First-principles data

At the r2SCAN+rVV10 level, SrCu in R-3m, No. 166 shows an E_exf per unit area of 46.8 meV/Å^2, an E_exf of 185 meV/atom, a monolayer density of states at the Fermi level of 0.65 per eV per atom, a monolayer work function of 3.00 eV and a vertical distance between the top and bottom atoms of a layer of 3.92 angstrom.

At the r2SCAN+U+rVV10 level, V3SBr6Cl in Cm, No. 8 shows an E_exf per unit area of 14.7 meV/Å^2, an E_exf of 61 meV/atom, an electrostatic potential step across the monolayer of 0.14 eV, a single-layer total magnetization of 6 μB per formula unit and a vertical distance between the top and bottom atoms of a layer of 2.97 angstrom.